Computed values

Ti4Sb3 [I-43d]
functional: r2SCAN meta-GGA
incompressibility: 109 GPa